| crystal | symmetry | method | remark | result |
|---|---|---|---|---|
| monoclinic Ga₂Au₇Cu₂ | C2/m | DFT (r2SCAN) | - | nearest-neighbour Cu–Ga distance 2.53 Å; nearest-neighbour Au–Ga distance 2.61 Å |
| rhombohedral DyLa₃O₆ | R3̄ | r²SCAN shifted to the HSE06 gap | - | long-wavelength refractive index 1.93; ε_∞ 3.74; n at 589 nm 1.97; optical birefringence (λ → ∞) 0.009; refractive-index anisotropy at 589 nm 0.010; constringence 39 |
| hexagonal CuTh₂Si₃ | P6̄m2 | DFT (r2SCAN) | - | ΔH_f -0.72 eV atom⁻¹ |
| ThSi2-type BaGe2 | I41/amd | DFT (r2SCAN) | metallic, and in good metals electrons carry most of the heat | electronic part of the thermal conductivity at room temperature derived from the electrical resistivity via the W–F law 6.6 W m-1 K-1; bulk-to-shear modulus ratio 1.96; longitudinal wave velocity 3.63 km s⁻¹; S-wave velocity V_S 2.00 km s⁻¹; mean sound velocity v_m 2.23 km s⁻¹; Debye temp. 218 K; glass limit of κ_lat 0.46 W m-1 K-1 |